{"compound": "Hg1 Se2 Sn1", "space_group": "P6₃mc, hexagonal", "method": "r²SCAN+rVV10", "volume per atom [A^3/atom]": 30.4}
{"compound": "C2 Cs1 Cu1", "space_group": "P4/mmm, tetragonal", "method": "HSE", "theoretical energy band gap [eV]": 2.92}
{"compound": "Ba1 Mg1 O2", "space_group": "P4/mmm, tetragonal", "method": "LC-ωPBE", "theoretical energy band gap [eV]": 6.54}
{"compound": "gamma′-Pt₃Al", "system": "+0.8% biaxial strain in the (110) plane", "method": "HISS+SOC", "D(E) averaged from about 0.2 eV below to about 0.2 eV above E_F [states/eV per atom]": 0.471, "mean Fermi speed [10⁵ m/s]": 4.282, "strain energy per atom [meV per atom]": 2.255, "mean in-plane stress (negative in compression) [GPa]": 3.346}
{"compound": "C1 Nb2 Zn1", "space_group": "P6₃/mmc, hexagonal", "system": "+1% biaxial strain in the (10-10) plane", "method": "SCAN+rVV10", "D(E) averaged from about 0.2 eV below to about 0.2 eV above E_F [states/eV per atom]": 0.329}
{"compound": "Ge1 V7", "space_group": "Pm-3, cubic", "method": "PET-OMat-S (machine-learned potential)", "wavenumber of the lowest-lying optical phonon at the Brillouin zone centre (negative if imaginary) [cm-1]": 144.2}
{"compound": "CaGe", "space_group": "Cmcm", "system": "on the lattice of CaSn", "method": "PET-OMAD-S (machine-learned potential)", "remark": "without LO-TO splitting", "top zone-centre optical mode [cm-1]": 160}
{"compound": "RaMg2TeS2", "space_group": "Immm", "method": "DFT-LDA", "CBM effective mass [mₑ]": 0.34}